Relaxed structures from a DFT study of TiI4 adsorbed on Al-terminated γ-TiAl(110) precovered with 8.8 CH3 per nm²

They can include metastable forms and reference structures, such as a clean host or a free molecule. Learned potentials proposed many of the starting structures, and made any amorphous part.

A slab (Al48C12H36I4Ti37, net moment 0.3 μB), relaxed in rev-vdW-DF2 with the first 48 atoms held:
137
Lattice="12.1905 0 0 -4.0635 11.2331 0 0 0 30" pbc="T T F"
Al 0 1.404 6
Al 4.064 1.404 6
Al 8.127 1.404 6
Al 0 4.212 6
Al 4.064 4.212 6
Al 8.127 4.212 6
Al 0 7.021 6
Al 4.064 7.021 6
Al 8.127 7.021 6
Al 0 9.829 6
Al 4.064 9.829 6
Al 8.127 9.829 6
Ti 2.032 0 7.404
Ti 6.095 0 7.404
Ti 10.159 0 7.404
Ti 2.032 2.808 7.404
Ti 6.095 2.808 7.404
Ti 10.159 2.808 7.404
Ti -2.032 5.617 7.404
Ti 2.032 5.617 7.404
Ti 6.095 5.617 7.404
Ti -2.032 8.425 7.404
Ti 2.032 8.425 7.404
Ti 6.095 8.425 7.404
Al 0 1.404 8.808
Al 4.064 1.404 8.808
Al 8.127 1.404 8.808
Al 0 4.212 8.808
Al 4.064 4.212 8.808
Al 8.127 4.212 8.808
Al 0 7.021 8.808
Al 4.064 7.021 8.808
Al 8.127 7.021 8.808
Al 0 9.829 8.808
Al 4.064 9.829 8.808
Al 8.127 9.829 8.808
Ti 2.032 0 10.212
Ti 6.095 0 10.212
Ti 10.159 0 10.212
Ti 2.032 2.808 10.212
Ti 6.095 2.808 10.212
Ti 10.159 2.808 10.212
Ti -2.032 5.617 10.212
Ti 2.032 5.617 10.212
Ti 6.095 5.617 10.212
Ti -2.032 8.425 10.212
Ti 2.032 8.425 10.212
Ti 6.095 8.425 10.212
Al 0.004 1.4 11.604
Al 4.04 1.377 11.636
Al 0.017 4.239 11.616
Al 4.062 4.207 11.564
Al 0.009 7.041 11.586
Al 4.063 7.015 11.635
Al 8.126 7.001 11.601
Al 8.118 9.827 11.589
Al 8.137 1.431 11.708
Al 8.14 4.179 11.702
Al -0.007 9.818 11.675
Al 4.072 9.862 11.673
Ti 10.223 0.067 13.038
Ti 1.981 2.792 12.995
Ti 6.01 2.784 13.001
Ti -2.032 5.631 12.996
Ti 2.039 5.63 13.032
Ti 6.06 5.582 12.995
Ti 2.042 8.374 13.037
Ti 6.091 8.416 12.988
Ti -2.07 8.456 13.025
Ti -2.091 11.215 13.032
Ti 10.314 2.829 13.059
Ti 1.996 11.232 13.053
Al 3.984 4.185 14.214
Al -0.119 6.997 14.22
Al 8.101 7.005 14.29
Al 7.962 9.784 14.328
Al 3.928 1.439 14.58
Al 0.074 4.237 14.614
Al 4.049 9.847 14.557
Al 0.104 1.408 14.719
H 9.425 0.549 14.813
C 10.057 1.508 14.844
H 9.297 2.351 14.767
H 6.693 3.272 14.839
Al 4.691 7.044 14.833
C 5.989 4.182 14.869
H 6.678 5.1 14.873
H 2.427 5.98 14.918
C 1.799 6.959 14.927
H 2.489 7.9 14.929
H -1.543 8.911 14.916
C -2.241 9.825 14.92
H -1.596 10.782 14.931
Al 0.892 9.946 14.993
Al 6.648 1.022 15.284
Al 9.584 4.861 15.345
H 10.316 1.529 15.916
H 5.681 4.163 15.931
H 1.537 6.955 16.001
H -2.542 9.81 15.986
C 3.734 1.869 16.567
C 0.339 4.496 16.616
C 4.476 9.883 16.55
C 0.297 0.95 16.675
H 2.743 2.334 16.685
C 4.349 6.54 16.741
H 1.399 4.282 16.842
H 3.809 5.582 16.846
H 5.222 9.11 16.784
C 0.441 9.387 16.848
H 4.929 10.842 16.84
H 1.32 0.639 16.927
H 4.477 2.586 16.948
H -0.229 8.513 16.903
H 11.814 0.119 16.954
H 0.129 5.521 16.966
H 3.768 0.997 17.239
C 7.013 1.507 17.165
H -0.266 3.826 17.242
C 9.163 4.352 17.198
H 3.606 9.719 17.207
H 0.054 1.796 17.338
H 5.321 6.424 17.252
H 3.782 7.298 17.301
H 8.082 1.478 17.414
H 6.636 2.505 17.43
H 9.491 3.328 17.433
H 8.087 4.427 17.415
H 1.373 9.107 17.372
H -0.031 10.187 17.439
I 8.034 7.982 17.643
H 6.505 0.778 17.819
H 9.687 5.035 17.886
I -0.73 6.834 19.853
Ti -2.816 8.334 19.868
I -2.135 10.798 20.017
I 7.837 7.695 21.805

A slab (Al48C12H36I4Ti37, net moment 0.3 μB), relaxed in rev-vdW-DF2 with the first 48 atoms held:
137
Lattice="12.1905 0 0 -4.0635 11.2331 0 0 0 30" pbc="T T F"
Al 0 1.404 6
Al 4.064 1.404 6
Al 8.127 1.404 6
Al 0 4.212 6
Al 4.064 4.212 6
Al 8.127 4.212 6
Al 0 7.021 6
Al 4.064 7.021 6
Al 8.127 7.021 6
Al 0 9.829 6
Al 4.064 9.829 6
Al 8.127 9.829 6
Ti 2.032 0 7.404
Ti 6.095 0 7.404
Ti 10.159 0 7.404
Ti 2.032 2.808 7.404
Ti 6.095 2.808 7.404
Ti 10.159 2.808 7.404
Ti -2.032 5.617 7.404
Ti 2.032 5.617 7.404
Ti 6.095 5.617 7.404
Ti -2.032 8.425 7.404
Ti 2.032 8.425 7.404
Ti 6.095 8.425 7.404
Al 0 1.404 8.808
Al 4.064 1.404 8.808
Al 8.127 1.404 8.808
Al 0 4.212 8.808
Al 4.064 4.212 8.808
Al 8.127 4.212 8.808
Al 0 7.021 8.808
Al 4.064 7.021 8.808
Al 8.127 7.021 8.808
Al 0 9.829 8.808
Al 4.064 9.829 8.808
Al 8.127 9.829 8.808
Ti 2.032 0 10.212
Ti 6.095 0 10.212
Ti 10.159 0 10.212
Ti 2.032 2.808 10.212
Ti 6.095 2.808 10.212
Ti 10.159 2.808 10.212
Ti -2.032 5.617 10.212
Ti 2.032 5.617 10.212
Ti 6.095 5.617 10.212
Ti -2.032 8.425 10.212
Ti 2.032 8.425 10.212
Ti 6.095 8.425 10.212
Al 0.004 1.4 11.603
Al 4.041 1.377 11.636
Al 0.017 4.239 11.615
Al 4.062 4.207 11.564
Al 0.009 7.042 11.586
Al 4.063 7.015 11.636
Al 8.126 7.001 11.601
Al 8.118 9.827 11.589
Al 8.138 1.431 11.709
Al 8.14 4.179 11.702
Al -0.007 9.818 11.675
Al 4.072 9.862 11.673
Ti 10.224 0.068 13.039
Ti 1.982 2.792 12.995
Ti 6.011 2.785 13.001
Ti -2.032 5.631 12.995
Ti 2.039 5.63 13.031
Ti 6.06 5.582 12.996
Ti 2.042 8.374 13.037
Ti 6.092 8.417 12.988
Ti -2.07 8.456 13.025
Ti -2.092 11.216 13.03
Ti 10.314 2.83 13.059
Ti 1.997 11.231 13.053
Al 3.984 4.185 14.213
Al -0.118 6.997 14.221
Al 8.101 7.006 14.29
Al 7.965 9.785 14.329
Al 3.933 1.436 14.578
Al 0.074 4.237 14.614
Al 4.054 9.846 14.559
Al 0.107 1.409 14.719
H 9.428 0.55 14.814
C 10.06 1.509 14.845
H 9.3 2.353 14.769
H 6.693 3.274 14.838
Al 4.694 7.045 14.834
C 5.987 4.183 14.87
H 6.675 5.102 14.875
H 2.43 5.976 14.915
C 1.801 6.956 14.925
H 2.491 7.897 14.928
H -1.535 8.916 14.915
C -2.235 9.828 14.919
H -1.59 10.784 14.929
Al 0.921 9.949 15.009
Al 6.661 1.029 15.278
Al 9.585 4.864 15.346
H 10.32 1.53 15.916
H 5.68 4.162 15.932
H 1.54 6.949 15.999
H -2.538 9.813 15.984
C 3.729 1.856 16.565
C 0.338 4.501 16.615
C 4.48 9.885 16.552
C 0.302 0.955 16.675
H 2.761 2.369 16.676
C 4.352 6.541 16.742
H 1.399 4.292 16.842
H 3.816 5.581 16.847
H 5.22 9.106 16.789
H 4.943 10.841 16.837
H 1.325 0.643 16.925
H -0.27 8.595 16.934
C 0.496 9.386 16.868
H 11.818 0.125 16.958
H 4.504 2.526 16.969
H 0.123 5.526 16.964
H 3.705 0.971 17.221
C 7.03 1.516 17.158
H -0.264 3.829 17.243
C 9.167 4.363 17.201
H 3.609 9.732 17.21
H 0.062 1.803 17.337
H 5.325 6.428 17.252
H 3.783 7.297 17.301
H 1.413 8.983 17.334
H 8.1 1.479 17.407
H 6.663 2.518 17.421
H 9.491 3.338 17.441
H 8.091 4.442 17.421
H 0.153 10.217 17.504
I 8.039 7.993 17.651
H 6.517 0.793 17.814
H 9.694 5.047 17.885
I -0.726 6.833 19.856
Ti -2.803 8.345 19.87
I -2.105 10.806 20.006
I 7.853 7.726 21.815

A slab (Al48C12H36I4Ti37, net moment 0.3 μB), relaxed in rev-vdW-DF2 with the first 48 atoms held:
137
Lattice="12.1905 0 0 -4.0635 11.2331 0 0 0 30" pbc="T T F"
Al 0 1.404 6
Al 4.064 1.404 6
Al 8.127 1.404 6
Al 0 4.212 6
Al 4.064 4.212 6
Al 8.127 4.212 6
Al 0 7.021 6
Al 4.064 7.021 6
Al 8.127 7.021 6
Al 0 9.829 6
Al 4.064 9.829 6
Al 8.127 9.829 6
Ti 2.032 0 7.404
Ti 6.095 0 7.404
Ti 10.159 0 7.404
Ti 2.032 2.808 7.404
Ti 6.095 2.808 7.404
Ti 10.159 2.808 7.404
Ti -2.032 5.617 7.404
Ti 2.032 5.617 7.404
Ti 6.095 5.617 7.404
Ti -2.032 8.425 7.404
Ti 2.032 8.425 7.404
Ti 6.095 8.425 7.404
Al 0 1.404 8.808
Al 4.064 1.404 8.808
Al 8.127 1.404 8.808
Al 0 4.212 8.808
Al 4.064 4.212 8.808
Al 8.127 4.212 8.808
Al 0 7.021 8.808
Al 4.064 7.021 8.808
Al 8.127 7.021 8.808
Al 0 9.829 8.808
Al 4.064 9.829 8.808
Al 8.127 9.829 8.808
Ti 2.032 0 10.212
Ti 6.095 0 10.212
Ti 10.159 0 10.212
Ti 2.032 2.808 10.212
Ti 6.095 2.808 10.212
Ti 10.159 2.808 10.212
Ti -2.032 5.617 10.212
Ti 2.032 5.617 10.212
Ti 6.095 5.617 10.212
Ti -2.032 8.425 10.212
Ti 2.032 8.425 10.212
Ti 6.095 8.425 10.212
Al -0.004 1.412 11.61
Al 0.01 4.23 11.588
Al 4.075 4.181 11.556
Al 0.004 7.044 11.614
Al 4.066 6.972 11.628
Al 8.128 7.026 11.637
Al 8.119 9.836 11.589
Al 4.073 9.852 11.649
Al 4.037 1.393 11.669
Al 8.135 1.416 11.666
Al 8.151 4.197 11.681
Al -0.016 9.823 11.683
Ti 10.183 0.056 13.008
Ti 6.119 2.757 12.992
Ti 10.241 2.817 13.005
Ti 6.109 5.579 12.973
Ti -2.036 5.716 13.01
Ti 2.09 8.339 12.968
Ti 6.069 8.398 12.973
Ti 1.998 11.207 13.031
Ti 1.956 0.026 13.053
Ti 1.931 2.808 13.137
Ti 2.019 5.546 13.096
Ti -2.075 8.486 13.074
Al 4.152 4.142 14.12
Al -0.159 4.283 14.25
Al 0.038 7.092 14.314
Al 7.943 9.842 14.285
Al 3.993 9.767 14.541
Al 4.019 1.384 14.578
Al 4.058 6.958 14.564
Al 8.005 7.08 14.551
H 9.273 0.592 14.748
Al -0.047 1.404 14.699
H 9.22 2.39 14.726
C 9.942 1.517 14.799
H 6.831 3.354 14.846
C 6.08 4.209 14.884
H 6.695 5.182 14.852
H -1.577 8.956 15.021
C -2.282 9.855 14.984
H -1.633 10.802 14.982
Al 1.141 9.697 15.069
Al 6.708 0.969 15.272
C 1.552 4.187 15.325
Al 9.654 5.067 15.422
H 2.118 3.243 15.466
H 2.182 5.065 15.561
H 10.201 1.52 15.87
H 5.774 4.205 15.946
H -2.635 9.868 16.036
H 0.826 4.155 16.176
C 4.066 6.554 16.549
C 4.593 9.796 16.483
C 3.839 1.619 16.602
C 7.877 7.235 16.581
H 5.321 8.984 16.612
C 0.196 1.325 16.698
H 5.102 10.734 16.747
H 3.89 5.491 16.796
H 7.289 8.14 16.813
H 3.254 2.516 16.862
H 3.3 0.754 17.018
H 1.242 1.181 16.998
H 5.029 6.831 17.003
C 0.855 9.722 17.027
H 11.804 0.489 17.125
C 7.235 1.447 17.12
H 7.361 6.39 17.063
H 3.276 7.13 17.059
H 8.854 7.358 17.077
H 8.321 1.559 17.236
H 4.781 1.695 17.16
H -0.159 2.245 17.198
H 8.188 3.912 17.168
C 9.216 4.3 17.18
H 3.777 9.634 17.204
H -0.189 9.505 17.294
H 6.766 2.378 17.47
H 9.888 3.472 17.456
H 1.483 8.938 17.476
H 1.118 10.679 17.494
H 6.921 0.642 17.802
I -0.072 6.355 17.781
H 9.275 5.058 17.972
I -2.528 9.577 19.291
Ti -0.895 7.67 19.894
I 1.167 8.607 21.082
I -2.123 5.975 21.36

A slab (Al48C12H36I4Ti37), relaxed in rev-vdW-DF2 with the first 48 atoms held:
137
Lattice="12.1905 0 0 -4.0635 11.2331 0 0 0 30" pbc="T T F"
Al 0 1.404 6
Al 4.064 1.404 6
Al 8.127 1.404 6
Al 0 4.212 6
Al 4.064 4.212 6
Al 8.127 4.212 6
Al 0 7.021 6
Al 4.064 7.021 6
Al 8.127 7.021 6
Al 0 9.829 6
Al 4.064 9.829 6
Al 8.127 9.829 6
Ti 2.032 0 7.404
Ti 6.095 0 7.404
Ti 10.159 0 7.404
Ti 2.032 2.808 7.404
Ti 6.095 2.808 7.404
Ti 10.159 2.808 7.404
Ti -2.032 5.617 7.404
Ti 2.032 5.617 7.404
Ti 6.095 5.617 7.404
Ti -2.032 8.425 7.404
Ti 2.032 8.425 7.404
Ti 6.095 8.425 7.404
Al 0 1.404 8.808
Al 4.064 1.404 8.808
Al 8.127 1.404 8.808
Al 0 4.212 8.808
Al 4.064 4.212 8.808
Al 8.127 4.212 8.808
Al 0 7.021 8.808
Al 4.064 7.021 8.808
Al 8.127 7.021 8.808
Al 0 9.829 8.808
Al 4.064 9.829 8.808
Al 8.127 9.829 8.808
Ti 2.032 0 10.212
Ti 6.095 0 10.212
Ti 10.159 0 10.212
Ti 2.032 2.808 10.212
Ti 6.095 2.808 10.212
Ti 10.159 2.808 10.212
Ti -2.032 5.617 10.212
Ti 2.032 5.617 10.212
Ti 6.095 5.617 10.212
Ti -2.032 8.425 10.212
Ti 2.032 8.425 10.212
Ti 6.095 8.425 10.212
Al -0.014 1.324 11.649
Al 4.067 1.428 11.614
Al 8.134 1.445 11.642
Al 0.008 4.171 11.603
Al 4.058 4.214 11.58
Al 0.007 7.025 11.588
Al 4.047 7.017 11.622
Al 4.061 9.831 11.584
Al 8.141 9.799 11.563
Al 0.015 9.854 11.607
Al 8.133 4.247 11.699
Al 8.116 7.034 11.718
Ti 6.089 0.121 12.946
Ti 1.985 5.584 12.929
Ti 1.999 8.428 12.948
Ti 2.004 2.706 12.965
Ti 10.206 2.766 12.994
Ti -1.925 5.627 13.007
Ti -1.914 8.433 13.019
Ti -1.969 11.182 13.025
Ti 6.06 2.903 13.061
Ti 6.001 5.648 13.053
Ti 6.009 11.147 13.104
Ti 5.943 8.41 13.167
Al 8.172 9.749 14.106
Al 3.788 9.84 14.232
Al 3.845 4.223 14.258
Al -0.072 1.31 14.547
Al 8.26 6.978 14.547
Al 4.114 1.426 14.582
Al 8.139 1.463 14.582
Al 0.08 4.162 14.555
Al 0.222 7.036 14.62
Al 3.525 6.991 14.703
H 6.524 3.395 14.99
C 5.81 4.293 14.97
H 6.444 5.253 14.984
H -1.458 8.911 14.957
C -2.153 9.816 14.953
Al 1.023 9.882 14.977
H -1.521 10.781 14.96
Al 9.293 4.182 15.079
C 5.474 9.698 15.341
H 6.051 8.752 15.457
H 6.109 10.563 15.599
H 5.463 4.284 16.022
H -2.503 9.81 16.003
H 4.754 9.647 16.195
C -0.074 0.872 16.516
C 0.618 4.009 16.495
C 8.048 7.348 16.534
C 7.964 1.156 16.571
C 3.937 1.825 16.56
H 1.244 3.118 16.635
C -0.291 7.044 16.571
H 3.444 2.794 16.746
H 1.228 4.889 16.747
C 3.899 6.941 16.671
H 7.474 0.197 16.795
H -0.916 6.169 16.792
H 7.649 8.348 16.77
H 7.735 11.075 16.754
H 4.975 6.927 16.909
H -0.86 7.941 16.853
H 0.925 1.007 16.959
H 11.423 1.547 17.043
H 4.929 1.852 17.039
C 8.991 4.216 17.035
H 7.378 6.617 17.014
H 9.032 7.269 17.021
C 0.916 9.976 16.952
H 3.335 1.063 17.081
H 8.953 1.146 17.058
H 7.36 1.939 17.056
H 3.446 6.037 17.114
H -0.222 3.952 17.204
H 0.597 6.994 17.222
H 3.456 7.807 17.193
H 7.929 4.219 17.324
H 1.417 10.889 17.305
H 1.432 9.105 17.385
H -0.107 9.988 17.352
H 9.457 3.327 17.488
H 9.457 5.11 17.475
I 5.588 9.696 19.306
I -2.427 9.815 19.434
I -0.601 2.049 20.283
Ti 7.611 10.737 20.484
I 7.556 10.085 22.947

A slab (Al48C12H36I4Ti37), relaxed in rev-vdW-DF2 with the first 48 atoms held:
137
Lattice="12.1905 0 0 -4.0635 11.2331 0 0 0 30" pbc="T T F"
Al 0 1.404 6
Al 4.064 1.404 6
Al 8.127 1.404 6
Al 0 4.212 6
Al 4.064 4.212 6
Al 8.127 4.212 6
Al 0 7.021 6
Al 4.064 7.021 6
Al 8.127 7.021 6
Al 0 9.829 6
Al 4.064 9.829 6
Al 8.127 9.829 6
Ti 2.032 0 7.404
Ti 6.095 0 7.404
Ti 10.159 0 7.404
Ti 2.032 2.808 7.404
Ti 6.095 2.808 7.404
Ti 10.159 2.808 7.404
Ti -2.032 5.617 7.404
Ti 2.032 5.617 7.404
Ti 6.095 5.617 7.404
Ti -2.032 8.425 7.404
Ti 2.032 8.425 7.404
Ti 6.095 8.425 7.404
Al 0 1.404 8.808
Al 4.064 1.404 8.808
Al 8.127 1.404 8.808
Al 0 4.212 8.808
Al 4.064 4.212 8.808
Al 8.127 4.212 8.808
Al 0 7.021 8.808
Al 4.064 7.021 8.808
Al 8.127 7.021 8.808
Al 0 9.829 8.808
Al 4.064 9.829 8.808
Al 8.127 9.829 8.808
Ti 2.032 0 10.212
Ti 6.095 0 10.212
Ti 10.159 0 10.212
Ti 2.032 2.808 10.212
Ti 6.095 2.808 10.212
Ti 10.159 2.808 10.212
Ti -2.032 5.617 10.212
Ti 2.032 5.617 10.212
Ti 6.095 5.617 10.212
Ti -2.032 8.425 10.212
Ti 2.032 8.425 10.212
Ti 6.095 8.425 10.212
Al 8.124 1.398 11.588
Al -0.011 4.174 11.586
Al 4.079 4.214 11.571
Al 8.144 4.251 11.628
Al -0.003 7.015 11.586
Al 4.049 9.79 11.584
Al 8.144 9.829 11.571
Al 0.019 9.866 11.626
Al -0.017 1.35 11.674
Al 4.067 1.468 11.673
Al 4.047 6.968 11.671
Al 8.131 7.084 11.676
Ti 2.098 0.036 13.047
Ti 6.112 0.081 12.951
Ti 10.094 2.721 12.95
Ti 6.208 2.893 13.047
Ti -2.011 5.695 12.956
Ti 6.157 5.657 13.045
Ti 1.97 8.334 12.955
Ti 1.893 5.516 13.099
Ti -1.911 8.507 13.053
Ti 5.95 11.122 13.106
Ti 1.921 2.774 13.153
Ti 5.98 8.396 13.153
Al 4.078 4.228 14.121
Al 8.149 9.838 14.12
Al -0.28 4.169 14.24
Al 3.774 9.784 14.235
Al -0.29 1.328 14.57
Al 4.233 1.435 14.574
Al 8.113 1.402 14.629
Al -0.011 7.016 14.638
Al 3.749 6.95 14.607
Al 8.294 7.049 14.571
Al 9.075 4.215 14.938
Al 0.945 9.836 14.929
H 6.637 3.383 14.971
C 5.941 4.303 14.968
H 6.573 5.268 14.976
H -1.489 9 14.983
C -2.185 9.919 14.977
H -1.555 10.886 14.984
C 5.461 9.644 15.348
H 1.991 3.071 15.445
C 1.38 4.001 15.392
H 6.065 8.711 15.436
H 6.078 10.52 15.619
H 1.997 4.877 15.656
H 5.606 4.29 16.022
H -2.524 9.91 16.031
H 0.676 3.889 16.249
H 4.75 9.553 16.204
C 7.976 1.106 16.618
C -0.103 1.271 16.569
C 4.062 1.812 16.561
C -0.155 6.723 16.628
C 3.996 6.874 16.606
C 8.123 7.423 16.556
H 3.677 2.82 16.791
H 7.738 8.43 16.793
H 7.473 0.153 16.85
H 0.943 1.315 16.913
C 8.912 4.229 16.916
H -0.667 5.774 16.857
H 5.053 6.944 16.907
C 0.811 9.845 16.907
H 11.648 0.347 16.983
H 5.054 1.725 17.032
H -0.647 2.107 17.04
H 3.596 5.933 17.024
H 9.116 7.338 17.026
H 3.392 1.095 17.063
H 8.971 1.08 17.092
H 7.395 1.899 17.113
H 0.839 6.69 17.105
H 7.455 6.704 17.057
H -0.731 7.521 17.12
H 3.45 7.692 17.107
H 9.421 3.34 17.322
H 7.88 4.223 17.299
H 9.41 5.123 17.318
H 1.333 8.959 17.3
H -0.216 9.827 17.299
H 1.304 10.743 17.306
I 5.553 9.551 19.304
I -2.5 10.113 19.421
I 11.146 2.063 20.354
Ti 7.458 10.772 20.506
I 7.486 10.065 22.954

A slab (Al48C12H36I4Ti37), relaxed in rev-vdW-DF2 with the first 48 atoms held:
137
Lattice="12.1905 0 0 -4.0635 11.2331 0 0 0 30" pbc="T T F"
Al 0 1.404 6
Al 4.064 1.404 6
Al 8.127 1.404 6
Al 0 4.212 6
Al 4.064 4.212 6
Al 8.127 4.212 6
Al 0 7.021 6
Al 4.064 7.021 6
Al 8.127 7.021 6
Al 0 9.829 6
Al 4.064 9.829 6
Al 8.127 9.829 6
Ti 2.032 0 7.404
Ti 6.095 0 7.404
Ti 10.159 0 7.404
Ti 2.032 2.808 7.404
Ti 6.095 2.808 7.404
Ti 10.159 2.808 7.404
Ti -2.032 5.617 7.404
Ti 2.032 5.617 7.404
Ti 6.095 5.617 7.404
Ti -2.032 8.425 7.404
Ti 2.032 8.425 7.404
Ti 6.095 8.425 7.404
Al 0 1.404 8.808
Al 4.064 1.404 8.808
Al 8.127 1.404 8.808
Al 0 4.212 8.808
Al 4.064 4.212 8.808
Al 8.127 4.212 8.808
Al 0 7.021 8.808
Al 4.064 7.021 8.808
Al 8.127 7.021 8.808
Al 0 9.829 8.808
Al 4.064 9.829 8.808
Al 8.127 9.829 8.808
Ti 2.032 0 10.212
Ti 6.095 0 10.212
Ti 10.159 0 10.212
Ti 2.032 2.808 10.212
Ti 6.095 2.808 10.212
Ti 10.159 2.808 10.212
Ti -2.032 5.617 10.212
Ti 2.032 5.617 10.212
Ti 6.095 5.617 10.212
Ti -2.032 8.425 10.212
Ti 2.032 8.425 10.212
Ti 6.095 8.425 10.212
Al -0.005 1.375 11.597
Al 0.028 4.218 11.595
Al 4.051 4.182 11.567
Al 4.056 6.994 11.595
Al 0.012 7.084 11.65
Al 4.089 9.835 11.596
Al 8.116 9.798 11.569
Al 4.056 1.363 11.655
Al 8.136 1.467 11.652
Al 8.131 4.227 11.688
Al 8.119 6.98 11.657
Al 0.005 9.842 11.685
Ti 10.153 0.009 12.931
Ti 2.027 5.628 12.932
Ti 6.19 0.04 13.003
Ti 1.987 2.705 12.962
Ti 6.024 2.821 13.018
Ti 10.264 2.861 12.995
Ti 5.992 5.56 13.032
Ti -1.927 5.655 13.002
Ti 6.047 8.322 12.964
Ti -2.097 8.435 13.018
Ti 2.14 8.476 13.001
Ti -2.127 11.174 13.036
Al 3.857 4.161 14.235
Al 7.922 9.774 14.238
Al 4.074 1.349 14.549
Al 8.143 6.957 14.527
Al -0.178 1.363 14.599
Al 8.378 1.489 14.554
Al 0.149 4.205 14.575
Al 3.849 6.974 14.634
Al 0.255 7.104 14.563
Al 4.204 9.819 14.573
H 6.523 3.286 14.948
C 5.832 4.188 14.933
H 6.485 5.136 14.947
C -2.298 9.8 14.938
H -1.609 8.896 14.954
H -1.644 10.748 14.956
Al 9.441 4.213 15.159
Al 1.308 9.839 15.158
H 5.479 4.188 15.983
H -2.651 9.799 15.99
C 7.784 1.512 16.482
C 3.871 1.686 16.536
C 0.65 4.118 16.526
C -0.345 7.139 16.49
C 7.926 7.268 16.511
C 4.727 9.732 16.518
C -0.138 0.952 16.562
C 3.931 6.55 16.599
H 7.125 0.655 16.665
H 3.338 2.632 16.729
H 1.245 3.209 16.692
H -1.009 6.286 16.672
H 7.389 8.209 16.711
H 5.321 8.822 16.677
H 7.241 2.42 16.774
H 1.282 4.984 16.769
H 3.498 5.559 16.822
H -0.888 8.05 16.774
H 5.367 10.595 16.753
H 7.56 11.191 16.782
H 3.29 0.892 17.031
H 0.879 0.978 16.985
H 4.854 1.739 17.029
H 7.344 6.466 16.992
H 4.963 6.563 16.986
H 8.903 7.322 17.015
H 8.658 1.413 17.145
H 11.443 1.687 17.113
C 9.184 4.296 17.12
C 1.063 9.924 17.118
H -0.196 4.102 17.23
H 0.523 7.04 17.161
H 3.352 7.289 17.177
H 3.892 9.721 17.235
H 8.127 4.321 17.423
H 0.007 9.955 17.422
H 9.668 5.189 17.541
H 1.552 10.816 17.536
H 9.642 3.407 17.581
H 1.517 9.033 17.581
I -2.623 9.723 19.355
I 5.989 7.692 20.031
I 10.088 0.611 20.058
Ti 7.356 9.751 20.656
I 7.852 9.733 23.155

A slab (Al48C12H36Ti36), relaxed in rev-vdW-DF2 with the first 48 atoms held:
132
Lattice="12.1905 0 0 -4.0635 11.2331 0 0 0 30" pbc="T T F"
Al 0 1.404 6
Al 4.064 1.404 6
Al 8.127 1.404 6
Al 0 4.212 6
Al 4.064 4.212 6
Al 8.127 4.212 6
Al 0 7.021 6
Al 4.064 7.021 6
Al 8.127 7.021 6
Al 0 9.829 6
Al 4.064 9.829 6
Al 8.127 9.829 6
Ti 2.032 0 7.404
Ti 6.095 0 7.404
Ti 10.159 0 7.404
Ti 2.032 2.808 7.404
Ti 6.095 2.808 7.404
Ti 10.159 2.808 7.404
Ti -2.032 5.617 7.404
Ti 2.032 5.617 7.404
Ti 6.095 5.617 7.404
Ti -2.032 8.425 7.404
Ti 2.032 8.425 7.404
Ti 6.095 8.425 7.404
Al 0 1.404 8.808
Al 4.064 1.404 8.808
Al 8.127 1.404 8.808
Al 0 4.212 8.808
Al 4.064 4.212 8.808
Al 8.127 4.212 8.808
Al 0 7.021 8.808
Al 4.064 7.021 8.808
Al 8.127 7.021 8.808
Al 0 9.829 8.808
Al 4.064 9.829 8.808
Al 8.127 9.829 8.808
Ti 2.032 0 10.212
Ti 6.095 0 10.212
Ti 10.159 0 10.212
Ti 2.032 2.808 10.212
Ti 6.095 2.808 10.212
Ti 10.159 2.808 10.212
Ti -2.032 5.617 10.212
Ti 2.032 5.617 10.212
Ti 6.095 5.617 10.212
Ti -2.032 8.425 10.212
Ti 2.032 8.425 10.212
Ti 6.095 8.425 10.212
Al 0.005 1.401 11.606
Al 4.038 1.371 11.637
Al 0.019 4.237 11.617
Al 4.058 4.204 11.561
Al 0.013 7.041 11.586
Al 4.06 7.018 11.632
Al 8.125 7.003 11.597
Al 8.12 9.828 11.589
Al 8.137 1.432 11.712
Al 8.14 4.179 11.702
Al -0.008 9.816 11.675
Al 4.072 9.866 11.672
Ti 10.227 0.078 13.045
Ti 1.981 2.783 13.003
Ti 6.007 2.78 12.992
Ti -2.027 5.633 12.987
Ti 2.046 5.626 13.036
Ti 6.049 5.579 12.979
Ti -2.064 8.45 13.027
Ti 2.044 8.375 13.046
Ti 6.086 8.424 12.984
Ti -2.094 11.21 13.043
Ti 10.316 2.836 13.069
Ti 1.995 11.224 13.06
Al 3.987 4.176 14.209
Al -0.105 6.991 14.218
Al 8.075 7.009 14.254
Al 7.964 9.781 14.318
Al 3.942 1.429 14.587
Al 0.085 4.236 14.624
Al 4.062 9.848 14.562
Al 0.119 1.407 14.735
H 9.429 0.566 14.825
H 9.323 2.373 14.794
H 6.709 3.283 14.814
Al 4.692 7.043 14.814
C 10.07 1.517 14.859
C 5.995 4.185 14.852
H 6.679 5.108 14.851
H 2.447 5.97 14.921
C 1.813 6.948 14.933
H 2.498 7.894 14.936
H -1.545 8.905 14.94
C -2.249 9.81 14.954
Al 0.947 9.952 15.032
H -1.604 10.763 14.963
Al 6.696 1.048 15.255
Al 9.615 4.952 15.359
H 10.336 1.53 15.929
H 5.696 4.161 15.916
H 1.551 6.939 16.006
H -2.562 9.795 16.015
C 3.756 1.843 16.579
C 0.325 4.504 16.635
C 4.511 9.89 16.554
C 0.305 0.951 16.7
H 2.816 2.407 16.696
C 4.422 6.573 16.742
H 5.29 9.142 16.766
H 4.93 10.865 16.847
H 1.38 4.281 16.871
H 3.953 5.584 16.889
C 0.536 9.392 16.902
H 11.835 0.105 16.967
H 1.333 0.666 16.962
H 4.565 2.464 16.991
H 0.122 5.532 16.983
H -0.268 8.641 16.976
C 7.136 1.598 17.106
H 3.682 0.953 17.222
H 5.415 6.539 17.226
H 3.657 9.69 17.221
H 8.22 1.614 17.293
H -0.29 3.837 17.254
C 9.148 4.665 17.254
H 3.819 7.306 17.296
H 1.442 8.94 17.341
H 0.031 1.79 17.359
H 6.743 2.593 17.361
H 8.061 4.743 17.414
H 0.255 10.238 17.547
H 9.478 3.689 17.641
H 6.695 0.876 17.813
H 9.631 5.444 17.867
